{"compound": "mono-Cl-terminated Si(100)-(2×1) (one Cl bonded to each dimer atom)", "system": "etch step (*Ge)2SiCl2 + HCl(g) → (*Ge)SiCl3 + *GeH (HCl breaking the Si-Ge back bond; once the site has reacted with 1 Cl2; Ge in place of three of the site's Si neighbours), surface unit cell of 1.18 nm²", "method": "HSE06-D3(BJ)//r2SCAN+rVV10", "remark": "not checked against measurements; includes the strain of a crowded layer", "adsorption energy before reaction (negative if bound) [eV]": -0.18, "reaction energy (from the separated reactants to the product) [eV]": -0.06, "reaction energy (from the separated reactants to the product, at the best site found) [eV]": -0.82}
{"compound": "tetragonal HfO2 (P42/nmc)", "system": "on a (101) polar-phase template at +3% epitaxial strain, each phase in its own minimum-energy orientation", "method": "r2SCAN+rVV10", "remark": "the tetragonal cell is distorted, and is tetragonal only on average", "volume per cation site [Å³]": 33.70, "mean in-plane stress (positive if tensile) [GPa]": 2.4}
{"compound": "amorphous InGaZnO4", "system": "Ga atom (neighbours O at 1.89, 1.90, 1.98 and 2.08 Å; H at 1.69 Å; nearest metal Ga at 3.09 Å; 1.69 Å from the defect) at an O vacancy holding two H (charge +2; as one H on metal and a hydroxyl; the missing O was bonded to 1 In and 2 Ga; nearest metals Ga at 1.9 Å, Ga at 2.1 Å, In at 2.3 Å, Zn at 2.9 Å and Zn at 3.1 Å)", "method": "HSE06 on r2SCAN geometries", "remark": "such values missed their lab check; a learned potential made the glass; includes a lasting rearrangement of the glass", "quadrupole coupling C_Q of ⁷¹Ga [MHz]": 23.7, "field-gradient asymmetry η": 0.54}
{"compound": "α-quartz SiO2", "system": "(V_Si + F_O) complex, charge +1, C1 symmetry, local vibrational mode: the 2nd highest of 2 found about its light atoms, mainly a stretch of Si-F, in a phonon gap", "method": "r2SCAN", "remark": "its lab check passed, but had no case like this; further local modes may be missing", "isotope shift of the harmonic wavenumber (³⁰Si in place of ²⁸Si at a Si 1.57 Å from the defect's F) [cm-1]": -13.7}
{"compound": "the reaction CHNH* → CH* + NH* on Ru(10-15)", "method": "r2SCAN+rVV10//rev-vdW-DF2", "remark": "not checked against measurements", "reaction energy (each species adsorbed separately) [eV]": -0.62}